DFT results

- RuScY2 [Pnma]: r²SCAN magnetic moment 0.00 μB per atom
- Ge8Te7S [R3m]: r2SCAN+rVV10 magnetic moment 0.00 μB per atom
- Cu6FeSe8Ti [P-42m]: r²SCAN (remark: the magnetic order is undecided) magnetic moment 0.14 μB per atom
- MnNi15Zn4 [P4/mmm]: r²SCAN magnetic moment 0.53 μB per atom
- monoclinic C5Nb6: GGA-PBEsol magnetic moment 0.00 μB per atom
- BaNpO4 [Pbcm]: HSE06 magnetic moment 0.00 μB per atom
- BaCuLaS3 [Pnma]: r2SCAN+rVV10 magnetic moment 0.00 μB per atom
- ZrZn15Sn16Sb16P16 [P1]: r2SCAN+rVV10 (remark: the magnetic order is undecided) magnetic moment 0.00 μB per atom
- Ge12Ni7O32Sn [Cm]: r2SCAN+U (remark: the magnetic order is undecided) magnetic moment 0.04 μB per atom
- O7Pb2Y2 [Fd-3m]: r2SCAN+rVV10 magnetic moment 0.00 μB per atom
- Ag3BaGa2 [Cmcm]: r²SCAN magnetic moment 0.00 μB per atom
- As2Ga2Sr [P2/m]: r2SCAN+rVV10 magnetic moment 0.00 μB per atom
- RbAlO2 (rubidium aluminate) [I-42d]: r²SCAN magnetic moment 0.00 μB per atom
- CdCu2Se4Si [Pmn21]: GGA-PBEsol magnetic moment 0.00 μB per atom
- Al4Gd2MnSi2 [I4/mmm]: r²SCAN (remark: the magnetic order is undecided) magnetic moment 1.40 μB per atom
- N4Sc2Zr3 [P-3m1]: revTPSS (remark: the magnetic order is undecided) magnetic moment 0.04 μB per atom